First-principles data

crystal	space group	theory	result
Zr$_2$VPd$_9$	P4/mmm, tetragonal	DFT (r2SCAN)	largest spin moment within a sphere 1.88 μB
Li3Y2PuSe6	C2/m	DFT (r2SCAN)	largest spin moment within a sphere 4.81 μB
Ti$_2$IrIn	P4/mmm, tetragonal	DFT (r2SCAN)	largest spin moment within a sphere 0.56 μB
Ti$_5$Pd$_4$In	Pmmm, orthorhombic	DFT (r2SCAN)	largest spin moment within a sphere 0.72 μB
Ti2CoNiIr2Al2	P-4m2	DFT (r2SCAN)	largest spin moment within a sphere 1.50 μB
Sc$_3$ZrFe	Pnma, orthorhombic	DFT (r2SCAN)	largest spin moment within a sphere 1.19 μB; mean spin splitting in the top 1 eV of filled states 0.024 eV; mean spin splitting in the bottom 1 eV of empty states 0.031 eV; largest spin polarisation of a current 13 %; best other order less best altermagnet 4.4 meV per magnetic atom
Cm$_3$NbO$_7$	Cmcm, orthorhombic	DFT (r2SCAN)	largest spin moment within a sphere 6.43 μB; mean spin splitting in the top 1 eV of filled states 0.008 eV; mean spin splitting in the bottom 1 eV of empty states 0.003 eV; best other order less best altermagnet 0.4 meV per magnetic atom
TlTi2F7	Cmmm	r2SCAN+U	largest spin moment within a sphere 0.73 μB
MnFeTi2O6	P1	r2SCAN+U	largest spin moment within a sphere 4.13 μB
TiCoRhIr	Pmmm, orthorhombic	DFT (r2SCAN)	largest spin moment within a sphere 1.65 μB
Fe2Nb2O7	C2/m	r2SCAN+U	largest spin moment within a sphere 3.46 μB
NpO(AsO$_4$)	C2/c, monoclinic	DFT (r2SCAN)	largest spin moment within a sphere 1.80 μB; best other order less best altermagnet -1.1 meV per magnetic atom
HgOsCl$_6$	C2/c, monoclinic	r2SCAN+rVV10	largest spin moment within a sphere 1.12 μB; best other order less best altermagnet -5.2 meV per magnetic atom
Gd4Mo4O11	Pbam	r2SCAN+U	largest spin moment within a sphere 6.86 μB; mean spin splitting in the top 1 eV of filled states 0.003 eV; mean spin splitting in the bottom 1 eV of empty states 0.003 eV; best other order less best altermagnet 0.7 meV per magnetic atom
NaV$_3$(PO$_4$)$_3$	Ima2, orthorhombic	r2SCAN+U	largest spin moment within a sphere 1.85 μB; mean spin splitting in the top 1 eV of filled states 0.003 eV; mean spin splitting in the bottom 1 eV of empty states 0.009 eV; best other order less best altermagnet 0.6 meV per magnetic atom
CmTaO$_4$	P2/c, monoclinic	DFT (r2SCAN)	largest spin moment within a sphere 6.43 μB
Zr$_6$Fe$_2$Au	Immm, orthorhombic	DFT (r2SCAN)	largest spin moment within a sphere 1.77 μB
Co$_3$Ga$_2$Al$_2$	R-3m, rhombohedral	DFT (r2SCAN)	largest spin moment within a sphere 0.93 μB
MgV4O10	P-1	r2SCAN+U	largest spin moment within a sphere 0.68 μB
CrNi$_2$Ir	I-4m2, tetragonal	DFT (r2SCAN)	largest spin moment within a sphere 2.25 μB
MnAs$_2$S$_4$	C2/m, monoclinic	r2SCAN+rVV10	largest spin moment within a sphere 4.28 μB
AgMnS$_2$	P-1, triclinic	DFT (r2SCAN)	largest spin moment within a sphere 3.67 μB
HfCrRh14	P4/mmm	DFT (r2SCAN)	largest spin moment within a sphere 2.85 μB
Al2TiCl8	P21/c	r2SCAN+U+rVV10	largest spin moment within a sphere 1.57 μB; best other order less best altermagnet -1.0 meV per magnetic atom